Simulation summary

formula, case, theory, remark, result
HfF4 surface with (100) orientation, "reaction Hf* + F* + Si(CH3)3(OCH3)(g) → Hf(OCH3)* + SiF(CH3)3(g) at a top Hf atom (originally bonded to 6 F), 1.52 nm² surface cell", HSE06-D3(BJ)//r2SCAN+rVV10, not checked against measurements, reaction energy of the ligand uptake step -0.60 eV
F_i at the (011) twin boundary in TiSi2 (C54), "0.88 solute atoms per square nanometre, a-axis shortest, c-axis longest", r²SCAN, -, d_min(F-Si) 1.81 Å; d_min(F-Ti) 2.02 Å; Bader partial charge on the F solute -0.94 e; additional expansion perpendicular to the boundary plane vs. the clean boundary 0.05 Å
a-InGaZnO4, "O atom (of a hydroxyl; neighbours Zn at 1.94 Å (which has 4 O), In at 2.09 Å (5 O); H at 0.972 Å; 0.97 Å from the defect) at interstitial H (charge +1; as a hydroxyl; nearest metals In at 2.6 Å, Ga at 2.7 Å, Zn at 2.7 Å, Zn at 2.8 Å and Ga at 3.0 Å)", HSE06 ΔSCF on r2SCAN geometries, "a learned potential made the glass; without the cell's charged background, about 0.2 eV higher per unit of positive charge", O 1s core-level binding energy shift relative to the O average in the defect-free film 1.08 eV
bare (0001) face of ruthenium, "reaction C3H7O* → C3H6O + H* at a full inhibitor layer of isopropanol (bound by iPrOH → C3H7O* + ½ H2; 3.8 per nm²), 1.57 nm² supercell", r2SCAN+rVV10, this method missed its lab check on layers' densities and losses, "heat of reaction at the DFT energy level (ΔE), to adsorbed products 0.25 eV; reaction energy with products at infinite separation 1.16 eV; byproduct desorption energy, E_des 0.91 eV"
"wurtzite AlN with La on 8.33% of the cation sites, with the dopants filling adjacent basal planes in turn", "stress-free, Al44La4N48 cell", PBEsol, -, stiffened longitudinal acoustic velocity along c 9.35 km/s
gaseous W(CO)3(PH3)⁻, "doublet, anion of: tricarbonyl(phosphine)tungsten", ωB97X-D3(BJ), -, largest C–W–P bond angle 176 deg
gas-phase abstraction Ir(acac)(CO)2 + Cl → Ir(CH3C(O)CHC(CH2)O)(CO)2 + HCl, acac: acetylacetonate, transition-state theory with Eckart tunneling on ωB97M-V//ωB97X-D3(BJ), not checked against measurements; the pair may be trapped as a complex, log10(k∞/k_coll) at 100 °C -2.0; log10(k∞/k_coll) at 200 °C -2.1; log10(k∞/k_coll) at 300 °C -2.1; log10(k∞/k_coll) at 400 °C -2.1
α-cristobalite SiO2 (101) with silanol number αOH = 4.9 nm⁻² (single silanols), "surface O atom (bonded to H and Si, and to Al of the adsorbate; 0.2 Å above the adsorbate-free surface's top heavy atom) beside the adsorbed product of the step O-SiMe3* + Al2Me6 → O-Al2Me5* + SiMe4 (earlier: SiMe3(NMe2) binds at O-H and loses NMe2 as HNMe2), adsorption density 0.61 nm⁻²", r2SCAN on r2SCAN+rVV10 geometries, the product may have lower forms, ground-state Bader charge of O -1.55 e; Bader charge of O with the core hole (hole charge included) -0.95 e
the transition state of the gas-phase silylation Zn(C2H5)2 + Si2H6 → Zn(C2H5)(SiH3) + SiH3CH2CH3, singlet path, ωB97X-D3(BJ), -, length of the developing silicon–carbon bond 2.28 Å; Mayer's bond order for the nascent silicon-carbon bond 0.47
bare (110) face of molybdenum, "MoO2Cl2 adsorbed on a full inhibitor layer of methanesulfonic acid (bound by MeSO3H → CH3SO3* + ½ H2; 5.9 per nm²), 1.54 nm² supercell", r2SCAN+rVV10, not checked against measurements, molecular ΔE_ads (negative for binding) -0.96 eV
"MoOCl4-reacted AlN(0001) (N-H* → N-MoOCl3*, HCl byproduct) with an initial termination of NH2 on 3/4 and NH3 on 1/4 of the top Al sites", "reaction MoOCl3* + H2 → MoHCl3(OH)*, 1.00 nm² supercell", optB88-vdW//r2SCAN+rVV10, not checked against measurements; the polar slab has an unscreened field; the precursor's own reaction is doubtful; the reference surface relaxed to a lower form, activation barrier from the adsorbed state 2.06 eV; saddle-point energy relative to the isolated reactants 1.97 eV; energy of the adsorbed products relative to the separated reactants 0.71 eV
In_6 on single-layer WSe2, "lowest-energy isomer identified, without surface reaction", rev-vdW-DF2, "the same calculation in r2SCAN+rVV10 missed its lab check; a larger cell may hold a lower, longer shape", energy to remove one atom from the cluster as an isolated adatom 1.26 eV
O-site vacancy at the (100)-plane 180° domain wall in Pca2₁ orthorhombic Hf0.5Zr0.5O2, "cations ordered in alternating (001) layers, wall conserving the tetragonal pattern and polar-layer registry, q = +2 defect on a 4-coordinate O site, (0.25, 0.25, 0.25) in the paraelectric parent cell, one per 51 Å² of wall, switching path with O inside its cation tetrahedron throughout", PBEsol on r2SCAN+rVV10 geometries, not checked against measurements; depends on the cell's width, "domain-wall propagation barrier in the absence of the defect, at equal wall area 0.294 eV"
a shorted capacitor of polar (Pca21) Hf0.5Zr0.5O2 (001) between Ta-ended TaN(111) electrodes, "8 cation planes thick, ordered alloy, rock-salt TaN strained to fit the film, abrupt single-domain model, polarization counted from cubic fluorite, polarized from bottom to top, with one O moved from the film's outermost layer into the electrode at the top interface, one per 79 Å², neutral cell", r2SCAN+rVV10, not checked against measurements; an electrode reconstructed; the vacancy moved or changed its form; the defect is spread over several sites, net electrons gained by the bottom electrode's host atoms from the defect (QTAIM) 0.03; Bader electron transfer from the defect to the top electrode atoms -0.16; Bader charge of the moved O -1.38 e; depth of the moved O past the electrode's first metal plane 1.64 Å
Si-O bond-breaking step for hydridosilsesquioxane (cluster model SiH(OSiH3)2-OSiH3) reacting with the HF/H3O⁺ pair in water, "3 additional explicit water molecules, 1 M preassociated etchant, associative pathway", r2SCAN-D4/SMD//B3LYP-D4, "this method missed its lab check; in ωB97M-V/SMD it lies below a neighboring minimum, so is no barrier from that side", "G_rel(TS2) at 25 °C (Si–O bond rupture, isolated reactants = 0) 56.7 kJ/mol"
surface reaction SiCl2_ads → SiCl_ads + Cl_ads on Rh(111) with 15.9 × 10¹⁴ cm⁻² of preadsorbed Si, surface cell area 1.01 nm², optB88-vdW//rev-vdW-DF2, not checked against measurements, reaction energy with each species adsorbed separately 0.22 eV